{"formula": "the gas-phase ligand exchange NiCl2 + Ga(CH3)3 → Ni(CH3)Cl + Ga(CH3)2Cl", "xc": "collision-limit rate theory on ωB97M-V//ωB97X-D3(BJ)", "remark": "not checked against measurements; no saddle was found, and the real rate may be far lower; the pair may be trapped as a complex", "log₁₀ of an upper limit to the reaction efficiency per collision at 100 °C in the high-pressure limit": -0.2, "log₁₀ of an upper limit to the reaction efficiency per collision at 200 °C in the high-pressure limit": -0.1, "log₁₀ of an upper limit to the reaction efficiency per collision at 300 °C in the high-pressure limit": -0.1, "log₁₀ of an upper limit to the reaction efficiency per collision at 400 °C in the high-pressure limit": -0.1}
{"formula": "the gas-phase protolysis IrCl(CO)3 + (CH3)3CNH2 → Ir((CH3)3CNH)(CO)3 + HCl", "xc": "collision-limit rate theory on ωB97M-V//ωB97X-D3(BJ)", "remark": "this method missed its lab check on rates; no saddle was found, and the real rate may be far lower", "log₁₀ of an upper limit to the reaction efficiency per collision at 100 °C in the high-pressure limit": -15.6, "log₁₀ of an upper limit to the reaction efficiency per collision at 200 °C in the high-pressure limit": -12.7, "log₁₀ of an upper limit to the reaction efficiency per collision at 300 °C in the high-pressure limit": -10.8, "log₁₀ of an upper limit to the reaction efficiency per collision at 400 °C in the high-pressure limit": -9.4}